Simulation summary

Task: estimate the r²SCAN result for TiV2Ga in Ama2.
Answer: mean atoms-in-molecules (AIM) basin volume for Ti 11.7 Å^3, mean atoms-in-molecules (AIM) basin volume for V 13.9 Å^3 and mean atoms-in-molecules (AIM) basin volume for Ga 19.6 Å^3

Task: estimate the r²SCAN+rVV10 result for triclinic C12H15Cl3 in P-1.
Answer: mean atoms-in-molecules (AIM) basin volume for C 9.2 Å^3, mean atoms-in-molecules (AIM) basin volume for H 6.0 Å^3 and mean atoms-in-molecules (AIM) basin volume for Cl 29.8 Å^3